When the reaction Ta-O-H* + HfCl4 → Ta-O-HfCl3* + HCl (next cycle's ligand exchange; following O-H* + TaCl5 → O-TaCl4* + HCl and then O-TaCl4* + H2O → O-TaCl3(OH)* + HCl and then O-TaCl3(OH)* + H2O → O-TaCl2(OH)2* + HCl and then O-TaCl2(OH)2* + H2O → O-TaCl(OH)3* + HCl and then O-TaCl(OH)3* + H2O → O-Ta(OH)4* + HCl; the grafted Ta is bonded to one O and one OH of the surface) on α-cristobalite SiO2(101) with 4.9 single silanols per nm² (1.63 nm² cell) is calculated with ωB97M-V//r2SCAN+rVV10 (remark: r2SCAN+rVV10 missed its lab check on barriers; a higher saddle may lie on the way), the activation barrier relative to the adsorbed state is 1.19 eV, the transition state energy with respect to the isolated reactants is -1.02 eV, the reverse reaction barrier relative to the adsorbed product state is 0.33 eV and the energetic span of the reaction path, desorption included (largest rise from any state to a later one) is 1.19 eV.
We ran HSE06 (partly with r2SCAN force constants) + T-matrix and Boltzmann transport on interstitial Cu in MgO [Fm-3m] (charge +1, no free-carrier scattering, 1e20 defects/cm³) (remark: the same calculation in r2SCAN missed its lab check on dopants that give free carriers; the defect's scattering is probably a little low; may not be converged in the phonon mesh; rough, as an atom is too loosely held to be harmonic) and found that its κ_lat at room temperature with defect-induced IFC changes alone (defect mass set to zero) is 34.3 W/(m·K).
We ran r2SCAN on r2SCAN+rVV10 geometries on a Ti atom (bonded to 4 F, and to Ir of the surface) of intact adsorbed TiF4 on bare Ir(111) slab (adsorbed at an areal density of 0.98/nm²) and found that its Ti Bader charge (ground state) is 2.17 e, its q_Bader(Ti) with the core hole (hole charge included) is 1.85 e and its gain in QTAIM electron population of the adsorbate due to the core hole (exaggerates the charge transfer) is 1.09.
When the gas-phase reaction MgFCl → MgCl + F is calculated with a collision-limit estimate on PBE0-D3(BJ) (remark: not checked against measurements), the log₁₀ of the upper-bound high-pressure-limit rate coefficient in s⁻¹ at 200 °C is -44.4, the log₁₀ of the upper-bound high-pressure-limit rate coefficient in s⁻¹ at 300 °C is -33.8 and the log₁₀ of the upper-bound high-pressure-limit rate coefficient in s⁻¹ at 400 °C is -26.3.
We ran HISS on the O-site N dopant in amorphous InGaZnO (In/Ga/Zn = 1/3/2) (in place of an O atom that had three Ga nearest neighbors at 1.87, 1.87 and 1.88 Å) (remark: a learned potential made the glass; not checked against measurements, and a related check on crystals missed; one site in one model) and found that its transition level (+/-) below Ec is 1.87 eV and its transition level (+/-) above Ev is 1.97 eV.
When the second intermediate in the aqueous cleavage of the Si-O bond of Si(OH)2F-OSi(OH)3 (a cluster model of SiO2) by water (helped by H3PO4) (3 further explicit waters, etchant at 1 mol/L, associative path; at this point: adduct) is calculated with B3LYP-D4/C-PCM, the internuclear distance of the scissile Si–O bond to the leaving group is 1.958 Å.
We ran PBEsol ΔSCF on r2SCAN+rVV10 geometries on a C atom (in C3H9Si; bonded to 3 H and Si; one of 3 alike) of the adsorbed product of the step SiMe3Cl → SiMe3* + Cl* on clean monoclinic HfO2(-111) slab (adsorbed at an areal density of 0.76/nm²) (remark: not checked against measurements; the product may have lower forms) and found that its C 1s core-electron binding energy shift (ΔCEBE) from the C site with 3 H and one Si as bonded neighbours in an isolated SiMe3Cl molecule is -1.08 eV.
We ran B2GP-PLYP-D3(BJ)//ωB97X-D3(BJ) on electron ionization of gaseous GeH2(CF3) with neutral loss of GeH2 to leave CF3⁺ and 2 free electrons (remark: not checked against measurements) and found that its thermochemical onset at 0 K is 11.15 eV.
We ran DFT (r2SCAN) on an Ti atom dissolved interstitially in amorphous NbN (geometry-optimized from the largest cavities, site average) (remark: a learned potential made the glass) and found that its QTAIM charge of Ti at the saddle point of the hop with the smallest migration barrier is 1.52 e, its volume enclosed by the zero-flux surfaces around Ti at the lowest-barrier hop's saddle point is 10.2 Å³, its μ(Ti) at the saddle point, lowest-barrier hop is 0.0 μB and its NN distance of Ti (saddle point, lowest-barrier hop) is 1.94 Å.
We ran RPBE ΔSCF on r2SCAN+rVV10 geometries on a Cl atom (bonded to Al and 2 Ru of the surface; one of 2 alike) of reacted InCl3 (split into ClIn (on Ru) and 2 × Cl (on Al and Ru)) on clean RuAl(110) surface (adsorbed at an areal density of 1.00/nm²) (remark: not checked against measurements; other products may be lower) and found that its Cl 2p3/2 binding energy shift relative to Cl bonded to In in gas-phase InCl3 (work function of the adsorbate-free surface added) is -2.39 eV.
We ran CCSD(T)//ωB97X-D3(BJ) on the gas-phase dissociative ionization e⁻ + SnMeF2 → SnF2 + CH3⁺ + 2 e⁻ (remark: not checked against measurements) and found that its thermochemical onset at 0 K is 10.52 eV.
We ran hybrid DFT (HSE06) on a missing Si atom in zincblende Si0.5Ge0.5 [F-43m] (ordered alloy, total magnetic moment 1 μB for q = +1 and 0 μB for q = 0) (remark: the spin is unsure; a lower electronic state was found; from an extrapolated curve; such values missed their lab check) and found that its structural relaxation energy of the q = +1 state from the atomic positions of the q = 0 state is 0.19 eV and its Huang–Rhys factor S for relaxation in charge state +1 from the geometry of charge state 0 is 28.
When interstitial N in 3C-SiC [F-43m] (3C polytype, charge +2, spin 1/2, about C2v symmetry, nucleus: Si with 4 C at 1.86 to 1.89 Å, 5.3 Å from the atom with the most spin, mean of 4 alike) is calculated with hybrid DFT (HSE06) (remark: the isotropic part lacks core polarization), the isotropic part of the ²⁹Si hyperfine tensor is -5.67 MHz and the anisotropic ²⁹Si hyperfine constant b (A∥ = a + 2b) is -1.01 MHz.
We ran PBE0-D3(BJ)//ωB97X-D3(BJ) on the IrF2(OH)⁺ + F + 2e⁻ channel in electron ionization of gaseous IrF3(OH) (remark: not checked against measurements) and found that its thermochemical onset at 0 K is 13.51 eV.
We ran PBEsol ΔSCF on r2SCAN+rVV10 geometries on a C atom (in C9H15Pt; bonded to 2 H and C, and to Ru of the surface) of the adsorbed product of the step Pt(MeCp)Me3 → C9H15Pt* + H* (Pt(MeCp)Me3 dissociates at a C-H bond of the ring's methyl) on bare Ru(0001) slab (adsorbed at an areal density of 0.99/nm²) (remark: its lab check passed, but had no case like this; the product may have lower forms) and found that its C 1s core-level binding energy relative to EF (calibrated against one experimental peak) is 283.78 eV.
We ran HSE06 on r2SCAN geometries on the 4H polytype of SiC (P6₃mc) with nitrogen substituted for 6.25% of its carbon atoms (3.0×10²¹ dopants per cm³) (neutral dopant in a periodic supercell, quasi-cubic site with 4 Si neighbors, undoped r2SCAN lattice parameters, 3m site symmetry, without SOC) (remark: this method missed its lab check; another form is close in energy, and other methods may prefer it) and found that its calculated electron-induced band gap change in the pristine host (jellium model, equal carrier density) is -0.092 eV, its electron optical effective mass (undoped host, same electron concentration, jellium background) is 0.482 m₀ and its unscreened plasma frequency of the undoped host with the same number of electrons in a jellium background is 2.94 eV.
We ran rev-vdW-DF2 on the CH2N adsorbate on the N/Ti-terminated TiN(100) facet and found that its minimum adsorbate–surface N–Ti distance is 1.94 Å, its longest intra-adsorbate C-H bond length is 1.12 Å and its C–N bond length in the adsorbate is 1.26 Å.
When the reaction cyclo[CH(O)CH2CHCHCHCH]* → cyclo[CCH2CH(O)CHCHCH]* + H* on Mo(110) is calculated with r2SCAN+rVV10//rev-vdW-DF2 (remark: the same calculation in rev-vdW-DF2 missed its lab check), the transition-state energy relative to the adsorbed reactant is 0.65 eV.
When an O atom (bonded to 2 Ga and 1 Zn at 1.83 to 2.12 Å) in a-InGaZnO4 (quenched structure 2, no defects) is calculated with r2SCAN with semicore states (remark: such values missed their lab check; a learned potential made the glass), the electric quadrupole coupling constant C_Q of the O-17 nucleus is 4.43 MHz.
We ran PBE0-D3(BJ)//ωB97X-D3(BJ) on gaseous Fe(CO)3 (name: tricarbonyliron) (remark: the singlet is spin-contaminated, so the true gap is probably about twice this) and found that its triplet-to-singlet electronic energy change is 0.40 eV.
We ran RPBE//r2SCAN+rVV10 on a full inhibitor layer of aniline (bound by aniline → C6H6N* + H*) on bare RuO2(110) (1.18 nm² cell, 1.7 molecules per nm²) (remark: r2SCAN+rVV10 missed its lab check on layers' densities and losses; another form of the layer is likelier; its electronic state is in doubt) and found that its total reaction energy of the layer divided by its number of molecules is -0.57 eV and its reaction energy for returning the most weakly bound molecule to the layer is -0.59 eV.
When polar orthorhombic (Pca21) ZrO2 with Cd on 9.38% of the cation sites and compensating vacancies on 4.69% of the O sites (stress-free, one quasi-random Zr29Cd3O61 cell, single domain, axis 1 the long one and 3 along the polarization as counted from fluorite) is calculated with hybrid DFT (HSE06) (remark: not checked against measurements; the polar phase is strongly distorted), the elastic tensor component C44 is 64 GPa, the elastic tensor component C55 is 52 GPa and the elastic tensor component C66 is 70 GPa.
When an Al-on-Sc antisite defect in Al2Sc [Fd-3m] is calculated with r2SCAN + defect scattering theory (remark: not checked against measurements), the Δρ0/c in the dilute limit is 17.1 μΩ cm per at.%.
We ran HISS on an O vacancy near the interfaces of HfO2 over SiO2 on Si(001) (2.6 Å into the amorphous SiO2 from interface 3, the second interface of SiO2 with HfO2, at a site bonded to 1 Hf + 1 Si) (remark: one site in one model; shallow levels aren't counted) and found that its stable charge state q for EF = EV (Si) is 2 e and its stable charge state with the Fermi level at the conduction band minimum of Si is 0.00 e.
When MgNiGe [Pnma] ((011) single crystal, in-plane transport perpendicular to [100], fully diffuse surface scattering (p = 0)) is calculated with r2SCAN + a Boltzmann size-effect model (remark: not checked against measurements; its bulk resistivity comes from a calculation that missed its lab check), the thin-film resistivity at 295 K and 5 nm thickness is 35.2 micro-ohm cm, the thin-film resistivity at 295 K and 10 nm thickness is 25.7 micro-ohm cm and the thin-film resistivity at 295 K and 20 nm thickness is 20.6 micro-ohm cm.
We ran RPBE//rev-vdW-DF2 on the reaction TaCp(CO)3* → Ta(CO)3* + (Cp)* on Si-terminated TaSi2(10-12) (remark: this method puts whole depositions too far uphill; the surface itself rearranges) and found that its ΔEr (each adsorbed species calculated separately) is 0.03 eV.
We ran DFT (r2SCAN) on ZB GaN containing 25% strontium and 25% tin (cation basis) (cell and ions relaxed to zero stress, single Ga24Sr12Sn12N48 SQS cell) (remark: not checked against measurements) and found that its a is 4.880 Å.
We ran PBE0-D3(BJ)/SMD//B3LYP-D4 on aqueous-phase Si–O bond scission by HF + H3O⁺ in the SiO2 model cluster Si(OSiH3)2F-OSiH3 (associative mechanism, 3 additional explicit waters, preformed etchant complex at 1 mol/L) (remark: this method missed its lab check; the change with temperature is unreliable) and found that its log10 of the Eyring rate constant per bond (s⁻¹) at 80 °C and 1 M preassociated etchant is 0.5.
We ran hybrid DFT (HSE06) on a missing Ga atom in GaN (net magnetization 2 μB (q = -1), 1 μB (q = -2)) (remark: such values missed their lab check) and found that its spectral width of the emission at T = 0 K (h⁺ capture, initial q = -2) is 0.34 eV.
We ran DFT (r2SCAN) on a Zn atom (neighbours O at 1.97, 1.99, 2.00 and 2.01 Å; nearest metal Zn at 2.64 Å; 4.08 Å from the defect) at an O vacancy (charge +1; the missing O was bonded to 1 In and 3 Zn; nearest metals In at 1.6 Å, Zn at 2.0 Å, Zn at 2.2 Å, Zn at 2.6 Å and Zn at 3.0 Å) in amorphous In-Ga-Zn oxide (In:Ga:Zn = 5:1:6) (remark: a learned potential made the glass; this form is never the stable one in HSE06) and found that its s contribution to the local spin moment in the PAW sphere is 0.002 electrons, its α minus β p-electron population in the atom's PAW sphere is 0.002 electrons and its d-projected spin population within the atomic PAW sphere is 0.002 electrons.
We ran r2SCAN-D4//ωB97X-D3(BJ) on the gas-phase ion-pair formation e⁻ + AlCl(OSiMe3) → Al(OSiMe3)⁺ + Cl⁻ + e⁻ (remark: not checked against measurements) and found that its thermochemical onset at 0 K is 8.02 eV.
We ran RPBE//r2SCAN+rVV10 on the reaction Li(CH3)* → Li vacancy + Li(CH3)(g) at a top Li atom (originally bonded to 5 F) on LiF(100) surface (lateral cell area of 1.18 nm²) (remark: not checked against measurements) and found that its ΔE_des of the etch product is 2.21 eV.